Simulation summary

According to an optimally tuned hybrid (PBE-based, with a spin-orbit correction), the barium protactinium oxide BaPa2O6 (#164) has a theoretical smallest vertical gap minus fundamental gap at the optimally tuned hybrid level of 0.14 eV.
At the GGA-PBE level, CsPb2Br2Cl3 (C2/c) shows a formation energy of -1.33 eV atom⁻¹.